Computed values

Task: estimate the r2SCAN molecular dynamics result for the recoil ejection of HfCl from the surface of hydroxylated monoclinic HfO2(001), with 7.6 bridging OH per nm², then modified (OH replaced by Cl: 0.9 per nm²) (outward-normal kick to the whole HfCl group incl. shared ligands, 5 Hf-O and 1 Cl-Hf bonds to the surface, Hf 1.80 Å below the highest atom, 1.06 nm² cell, 0 K, one trajectory, 18.21 eV recoil) (remark: may be off, as the trajectory didn't conserve energy well).
Answer: angle of departure from the surface normal as the recoiling HfClO(OH) comes clear 3 degrees, lateral center-of-mass kinetic energy of HfClO(OH) upon detachment from the surface 0.01 eV, rotational and vibrational kinetic energy of HfClO(OH) on leaving the surface 1.25 eV, slab kinetic energy at the moment of HfClO(OH) escape 3.85 eV and largest slab-atom displacement at the moment the ejected HfClO(OH) comes clear 2.51 angstrom